Computed values

| Crystal | System | Functional | Remark | Result |
|---|---|---|---|---|
| Si0.5Ge0.5(100), with OH on each dimer's Si and H on its Ge, on alternate sides of the row | reaction O-H* + ZnEt2 → O-ZnEt* + C2H6 (first ligand exchange), A = 1.22 nm² per surface cell | ωB97M-V//r2SCAN+rVV10 | not checked against measurements; one random arrangement of the alloy | adsorption energy before reaction (negative if bound) -0.83 eV; overall reaction energy, from separated reactants to separated products -1.41 eV; reaction energy excluding product desorption (separated reactants to adsorbed products) -1.67 eV; desorption energy E_des (gaseous product) 0.26 eV |
| amorphous Si2N2O surface with 1.7 NH2/nm², 3.4 OH/nm² and 3.4 NH/nm² | etch step (*NH)2(*O)Si(OH) + HF(g) → (*NH)2SiF(OH) + *OH (HF breaking the Si-O back bond), at the Si atom initially bonded to two O (1.62, 1.66 Å) and two N (1.70, 1.73 Å), 1.66 Å bond cleaved, 1.18 nm² surface cell | rev-vdW-DF2//r2SCAN+rVV10 | not checked against measurements; one patch of a glass that a learned potential made; one site of one small amorphous model; the surface is metastable, as it has a lower form | reactant adsorption energy (negative if bound) -0.86 eV |
| bare tetragonal W2N(001), of the β-Mo2N type | etch step HF(g) → F (on 1 W) + H (on 1 N) (HF splitting its H-F bond, starting over W and N), surface area of 1.46 nm² per cell | r2SCAN+rVV10 | not checked against measurements; its electronic state is in doubt; the surface is metastable, as it has a lower form | adsorption energy before reaction (negative if bound) -0.62 eV |
| clean Ge(001)-2×1 | reaction GeH3SiH3(g) → GeH3* + SiH3* (dissociative adsorption; the two halves go to facing atoms of two dimer rows) at whichever two nearby dimer atoms give the lowest path (bare Ge and bare Ge), 2.56 nm² cell | HSE06-D3(BJ)//r2SCAN+rVV10 | not checked against measurements | adsorption energy before reaction (negative if bound) -0.78 eV; energy change on going from the separated reactants to the product -1.67 eV; reaction energy at the most stable site found, from separated reactants to product -2.13 eV |